When InGaScAlO6 (R3, No. 146) is calculated with MACE-MPA-0 (machine-learned potential), the Debye characteristic temperature from elastic data is 593.9 K.
We ran DFT-PBEsol on L12 Pd3Pt (Pm-3m) and found that its Debye characteristic temperature from elastic data is 275.2 K.
We ran MACE-MPA-0 (machine-learned potential) on Sc2PdPtSb2 (P-4m2, No. 115) and found that its Debye characteristic temperature from elastic data is 275.7 K.
We ran DFT-PBEsol on Hf2ZrSnO8 (P1, No. 1) and found that its Debye characteristic temperature from elastic data is 477.6 K.
We ran MACE-MPA-0+D3(BJ) (machine-learned potential) on ordered Sn0.5Si0.5O2 (Pc, No. 7) and found that its Debye characteristic temperature from elastic data is 340.6 K.
We ran rigid-ion Morse (force field) on Mg2SiGeO6 (R3, No. 146) and found that its Debye characteristic temperature from elastic data is 714.0 K.
When KSi3P3 (Pnma, No. 62) is calculated with PET-OMAD-S (machine-learned potential), the Debye characteristic temperature from elastic data is 332.4 K.
We ran PET-OMAD-S (machine-learned potential) on TiWAl3Sn (Fdd2, No. 43) and found that its Debye characteristic temperature from elastic data is 341.4 K.